DFT results

crystal, symmetry, system, method, remark, calculated band gap [eV], experiment
As2Se3, -, sheet, WC, -, 0.58, -
GeSc2S2Te2, Imm2, -, r²SCAN, doubtful: the gap is so narrow that the bands may be crossed or inverted, 0.07, -
tetragonal Y3ZrRh4, P4/mmm, -, SCAN, -, 0.00, -
tetragonal KNaCdSnS4, I-4, +2.25% shear strain between [100] and [001], TASK, -, 3.61, -
orthorhombic LaSc3O6, Imm2, -, HSEsol, -, 5.21, -
cubic LiPd2Zn, Fm-3m, -, HSEsol, -, 0.00, -
trigonal ZrTaSTe3, P3m1, -1.5% biaxial strain in the (0001) plane, optB88-vdW, -, 0.00, -
Zr2GaB, R-3m, "+1% biaxial strain in the (11-20) plane, other dimensions held", HSE06, -, 0.00, -
tetragonal ordered ZnSe0.2Te0.8, I-4m2, -, HSE06, -, 2.03, -
tetragonal YZr4TiGe4, P4/m, -, rMS-RPBEl, -, 0.00, -
orthorhombic Nb2MoO8, Cmm2, at 7.5 GPa, r²SCAN, -, 1.63, -
tetragonal PrAgAl3, I4mm, -, PBEsol+SOC, -, 0.00, -
Y2AuPd3, P4mm, +1% uniaxial strain along [100], r²SCAN, -, 0.00, -
rhombohedral Sr2AuAl, R3m, -, GGA-PBEsol, -, 0.00, -
orthorhombic Hf4Zr2GaBi2, Amm2, -, HSE06, -, 0.00, -
cubic Ba6ZrO8, Fm-3m, -, HSE06, -, 4.03, -
trigonal Zr5Co2SiGe3, P3m1, -, GGA-PBEsol, -, 0.00, -
tetragonal K2CdTiO4, I-4, -, evGW0@PBEsol, "doubtful: differences from other cells or methods may come from unequal k-meshes, smearings or other settings", 4.83, -
Ge2PbCl7F, Cm, on the lattice of Ge2SnCl7F, LDA, -, 1.76, -
tetragonal SrMg2Pt4Si4, I-42m, at 5 GPa, HSE06, -, 0.00, -
HfMoS2Te2, P-6m2, -, LDA, -, 0.00, -
SnGe4Si7, Cm, -2% biaxial strain in the (010) plane, GFN1-xTB (tight binding), -, 0.00, -
β-quartz silicon dioxide, -, -2.4% uniaxial strain along [0001], LMBJ, -, 9.06, unstrained SiO2 (phase not stated): band gap = 9.0 eV (300 K)
orthorhombic Ag2CuInS4, Aem2, -, GGA-PBEsol, -, 0.00, -